Calculated properties

Task: estimate the DFT-HSE06 result for orthorhombic MoSiB4 (Immm) (in the unit cell of MoAlB4).
Answer: DOS near EF (about ±0.2 eV) 0.214 states/eV per atom

Task: estimate the DFT-HSE06 result for monoclinic W3Ni2 (C2/m).
Answer: DOS near EF (about ±0.2 eV) 0.365 states/eV per atom, G_VRH 116.4 GPa, polycrystalline Young's modulus (Hill) 307.9 GPa, νH 0.322, vL (polycrystal) 5.214 km/s and transverse elastic wave velocity in the polycrystal 2.669 km/s

Q: What does DFT (LDA) give for tetragonal Pt2AuCu (P4/mmm)?
A: The DOS near EF (about ±0.2 eV) is 0.921 states/eV per atom and the avg. Fermi velocity vF is 4.181 10⁵ m/s.

Q: What does r2SCAN+rVV10 give for L12 NbRh3 ((110) biaxial strain, ε∥ = +3%, ε⊥ = 0)?
A: The DOS near EF (about ±0.2 eV) is 0.580 states/eV per atom and the avg. Fermi velocity vF is 5.071 10⁵ m/s.

Task: estimate the DFT (LDA) result for zinc-blende Sn0.5Ge0.5 ((001) plane strained biaxially by +4.5%).
Answer: DOS near EF (about ±0.2 eV) 0.090 states/eV per atom, energy relative to the unstrained structure 26.56 meV per atom and half-trace of the in-plane stress tensor (compression negative) 3.304 GPa

Task: estimate the HSEsol result for trigonal LaZrCo2Ge2 (P-3m1).
Answer: DOS near EF (about ±0.2 eV) 0.397 states/eV per atom

Q: What does DFT-r2SCAN give for orthorhombic Sc2NiSb (Amm2) (in the unit cell of Sc2NiAs)?
A: The DOS near EF (about ±0.2 eV) is 0.498 states/eV per atom and the avg. Fermi velocity vF is 3.358 10⁵ m/s.

Q: What does HSE12 give for CaTiNi2 (P4/mmm)?
A: The DOS near EF (about ±0.2 eV) is 0.448 states/eV per atom and the avg. Fermi velocity vF is 4.144 10⁵ m/s.

Q: What does MS-B86bl give for tetragonal MgNbSb (P4/nmm)?
A: The DOS near EF (about ±0.2 eV) is 0.711 states/eV per atom.

Task: estimate the DFT (LDA) result for trigonal ordered Ba0.5Sr0.5CuGa (P-3m1).
Answer: DOS near EF (about ±0.2 eV) 0.836 states/eV per atom

Q: What does DFT-PBEsol give for Mo3Mn (Cmmm)?
A: The DOS near EF (about ±0.2 eV) is 0.777 states/eV per atom, the avg. Fermi velocity vF is 4.687 10⁵ m/s, the spin polarization ratio near the Fermi energy is 23.44 %, the G_VRH is 113.0 GPa, the polycrystalline Young's modulus (Hill) is 296.3 GPa and the largest local spin magnetic moment μ_spin is 1.754 μ_B.

Q: What does DFT-r2SCAN give for Ti4AlSiN2 (P-6m2)?
A: The DOS near EF (about ±0.2 eV) is 0.437 states/eV per atom.